Calculated properties

At the r2SCAN+rVV10 shifted to the HSE06 gap level, NpBa2S6 [P42/nmc] shows a calculated absorption onset energy minus bandgap of 0.24 eV, a photon energy hν at the 10 per micron onset of direct absorption of 2.35 eV, an α_direct at λ = 589 nm of 0.00 per μm and an ideal PCE at 0.5 μm absorber thickness (direct transitions only) of 14.9 %.
According to r2SCAN shifted to the HSE06 gap with spin–orbit coupling, Sc2BiTl3Se6 [C2/m] has a calculated absorption onset energy minus bandgap of 1.09 eV, a photon energy hν at the 10 per micron onset of direct absorption of 1.95 eV, an α_direct at λ = 589 nm of 16 per μm and an ideal PCE at 0.5 μm absorber thickness (direct transitions only) of 5.9 %.
At the r2SCAN shifted to the HSE06 gap level, Na2CeNpN4 [P2/m] shows a calculated absorption onset energy minus bandgap of 0.26 eV, a photon energy hν at the 10 per micron onset of direct absorption of 2.98 eV, an α_direct at λ = 589 nm of 0.00 per μm and an ideal PCE at 0.5 μm absorber thickness (direct transitions only) of 12.5 %.
According to r2SCAN shifted to the HSE06 gap, Na3Y3IrO8 [R-3m] has a calculated absorption onset energy minus bandgap of 0.14 eV, a photon energy hν at the 10 per micron onset of direct absorption of 2.72 eV, an α_direct at λ = 589 nm of 0.73 per μm and an ideal PCE at 0.5 μm absorber thickness (direct transitions only) of 9.9 %.